Computed values

We ran r2SCAN on tetragonal BaTiO$_3$ (BTO) (P4mm, #99) (tetragonal perovskite, [111] uniaxial tensile stress, remaining stresses relaxed to zero) (remark: in r2SCAN the structure is unstable, or nearly so, even before it's strained; the structure may change to another form before the highest stress) and found that its Ti-O bond length (most elongated bond of this type) under a tensile strain of 15% is 2.703 Å and its Ti-O bond length (most elongated bond of this type) under a tensile strain of 17.5% is 2.795 Å.